When C1 Co2 Ge1 Y1 [Cmcm] is calculated with r²SCAN, the density of states at the Fermi level is 0.32 per eV per atom.
We ran r²SCAN on Y3Ga5 [Cmcm] and found that its ω<sub>p</sub> is 3.11 eV, its root mean square (RMS) electron velocity on the Fermi surface is 3.95 ×10⁵ m/s, its ρλ is 21.9 ×10⁻¹⁶ Ω m², its lowest Drude plasma frequency is 2.47 eV, its largest principal value of ω<sub>p</sub> is 3.48 eV and its ρλ product along the best axis is 18.9 ×10⁻¹⁶ Ω m².
We ran r²SCAN on Bi1 S1 Sc2 [R3m] and found that its number of 3d electrons per scandium atom in filled states is 2.0, its barycentre of the filled part of the Sc 3d band referenced to the Fermi energy is -2.35 eV, its number of 6s electrons per bismuth atom in filled states is 1.7, its barycentre of the filled part of the Bi 6s band referenced to the Fermi energy is -10.95 eV, its number of 6p electrons per bismuth atom in filled states is 3.8 and its barycentre of the filled part of the Bi 6p band referenced to the Fermi energy is -2.44 eV.
When Sr1 Zn2 [Imma] is calculated with r²SCAN, the unscreened plasma energy of the conduction electrons is 3.77 eV, the minimum unscreened ħω_p over polarizations is 3.51 eV, the first (lowest) plasmon energy is 10.81 eV, the plasmonic quality factor −ε<sub>1</sub>/ε<sub>2</sub> at 633 nm is 0.21, the solar absorptance α<sub>s</sub> (opaque) is 35 % and the luminous transmittance of a 10 nm thick film is 24 %.